{"compound": "trigonal Cu2Al3", "space_group": "No. 164", "method": "DFT-HSE06", "density of states within about 0.4 eV of the Fermi energy [states/eV per atom]": 0.210}
{"compound": "tetragonal SrCuO2", "system": "substitutional Al impurity at the Cu site, 8.33% Al", "method": "DFT-PBEsol", "density of states within about 0.4 eV of the Fermi energy [states/eV per atom]": 0.175}
{"compound": "orthorhombic Fe5Co3B8", "space_group": "No. 25", "system": "substitutional Mn impurity at the Fe site (site 2 of 5), 10% Mn", "method": "DFT-PBEsol", "density of states within about 0.4 eV of the Fermi energy [states/eV per atom]": 0.669, "spin polarization near the Fermi level [%]": -27.66, "net magnetic moment of the simulation cell (spin only) [μB]": 10.13, "largest local spin magnetic moment μ_spin [μB]": 1.720}
{"compound": "hexagonal Zr2Ga", "space_group": "No. 194", "system": "neutral Zr vacancy (14-fold site), 36-atom cell", "method": "r²SCAN+SOC", "density of states within about 0.4 eV of the Fermi energy [states/eV per atom]": 0.824}
{"compound": "orthorhombic Zr2NbTi3Ge2Si", "space_group": "No. 38", "method": "MS-B86bl", "density of states within about 0.4 eV of the Fermi energy [states/eV per atom]": 0.469}
{"compound": "Sc2Ge", "space_group": "P4/nmm", "method": "DFT-r2SCAN", "density of states within about 0.4 eV of the Fermi energy [states/eV per atom]": 0.693}
{"compound": "orthorhombic TaNb2Mo2Si10", "space_group": "No. 69", "method": "DFT-r2SCAN", "density of states within about 0.4 eV of the Fermi energy [states/eV per atom]": 0.263}
{"compound": "hexagonal MoAl5", "space_group": "No. 182", "system": "substitutional Sn impurity at the Al site (site 2 of 3), 1 in 30", "method": "DFT-r2SCAN", "density of states within about 0.4 eV of the Fermi energy [states/eV per atom]": 0.190}
{"compound": "orthorhombic SrY3In2", "space_group": "No. 26", "method": "DFT-PBEsol", "density of states within about 0.4 eV of the Fermi energy [states/eV per atom]": 0.895, "GH [GPa]": 25.65, "polycrystalline Young's modulus (Hill) [GPa]": 64.72, "Poisson's ratio (Hill)": 0.262, "longitudinal wave velocity of the polycrystalline aggregate [km/s]": 3.767, "polycrystalline transverse sound velocity [km/s]": 2.140}
{"compound": "Ni2In3", "space_group": "P-3m1", "system": "Mg substituting for Ni, 1 in 12", "method": "DFT-HSE06", "density of states within about 0.4 eV of the Fermi energy [states/eV per atom]": 0.246}
{"compound": "cubic RhCo3", "space_group": "No. 221", "method": "DFT-HSE06", "density of states within about 0.4 eV of the Fermi energy [states/eV per atom]": 0.478, "spin polarization near the Fermi level [%]": -60.55, "largest local spin magnetic moment μ_spin [μB]": 2.162}
{"compound": "tetragonal BaCaRh2Ge2", "space_group": "No. 99", "system": "substitutional Sb impurity at the Ge site (site 2 of 2), 1 in 8", "method": "HSE12s", "remark": "doubtful: the average over energy may be far from the value at the Fermi level itself, and can even change the other way", "density of states within about 0.4 eV of the Fermi energy [states/eV per atom]": 0.396}
{"compound": "SrRh4Si3", "space_group": "P4/mmm", "system": "neutral Si interstitial, 32-atom cell", "method": "DFT-PBEsol", "density of states within about 0.4 eV of the Fermi energy [states/eV per atom]": 0.335}
{"compound": "monoclinic SnGe4Si", "space_group": "No. 6", "system": "substitutional Pb impurity at the Sn site (next to 3 Ge and 1 Si), 1 in 4", "method": "DFT-r2SCAN", "density of states within about 0.4 eV of the Fermi energy [states/eV per atom]": 0.053}
{"compound": "tetragonal Sr2Zn7Al", "space_group": "No. 115", "system": "neutral interstitial Al, 30-atom cell", "method": "DFT-HSE06", "density of states within about 0.4 eV of the Fermi energy [states/eV per atom]": 0.363}
{"compound": "tetragonal Sc4Ru3Co", "space_group": "No. 139", "system": "neutral H interstitial defect, 32-atom cell", "method": "DFT-r2SCAN", "density of states within about 0.4 eV of the Fermi energy [states/eV per atom]": 0.684}
{"compound": "hexagonal Sc3Co2Al4", "space_group": "No. 174", "method": "DFT-HSE06", "density of states within about 0.4 eV of the Fermi energy [states/eV per atom]": 0.323, "spin polarization near the Fermi level [%]": -8.52, "largest local spin magnetic moment μ_spin [μB]": 1.244}
{"compound": "cubic ScTaRuIr", "space_group": "No. 216", "method": "OFR2", "density of states within about 0.4 eV of the Fermi energy [states/eV per atom]": 0.844}
{"compound": "trigonal TaNbN", "space_group": "No. 164", "system": "neutral H interstitial defect, 24-atom cell", "method": "HSEsol", "density of states within about 0.4 eV of the Fermi energy [states/eV per atom]": 0.348}
{"compound": "hexagonal Pd6InSb", "space_group": "No. 187", "system": "neutral N interstitial defect, 24-atom cell", "method": "rev-vdW-DF2", "density of states within about 0.4 eV of the Fermi energy [states/eV per atom]": 0.449}
{"compound": "HfZrNb2N4", "space_group": "P3m1", "method": "HSE12s", "density of states within about 0.4 eV of the Fermi energy [states/eV per atom]": 0.198}
{"compound": "pyrochlore Y2Ir2O7", "system": "substitutional F impurity at the O site (next to 2 Ir), 1 in 28", "method": "DFT-PBEsol", "density of states within about 0.4 eV of the Fermi energy [states/eV per atom]": 0.416}
{"compound": "SrNi2Ge", "space_group": "P63/mmc", "system": "neutral Ge-on-Ni antisite, 32-atom cell", "method": "DFT-HSE06", "density of states within about 0.4 eV of the Fermi energy [states/eV per atom]": 0.425}
{"compound": "trigonal YNiSn", "space_group": "No. 157", "system": "neutral Sn-on-Ni antisite defect (next to 6 Sn and 3 Y), 27-atom cell", "method": "r²SCAN+rVV10", "density of states within about 0.4 eV of the Fermi energy [states/eV per atom]": 0.374}